* dried amorphous SiO2, with strained, exposed Si and 1.4 free OH per nm², reaction GeCl4 → GeCl3* + Cl*, 1.45 nm² cell: r2SCAN+rVV10 (remark: this method missed its lab check on barriers; one patch of a glass that a learned potential made; the slab has a lower form) activation barrier from the adsorbed state 0.48 eV, ΔETS (vs. separated reactants) -0.09 eV
* monoclinic InGaZnO4 (IGZO) in #10, Cr at the Ga position, Ga and Zn ordered in rows, charge 0, spin 3/2, about Cs symmetry, nucleus: In with 6 O at 2.15 to 2.21 Å, 3.63 Å from the atom with the most spin, mean of 2 alike: r2SCAN on HSE06 geometries (remark: the sign means little, as η is near 1) indium-115 quadrupole coupling constant eQV_zz/h 144 MHz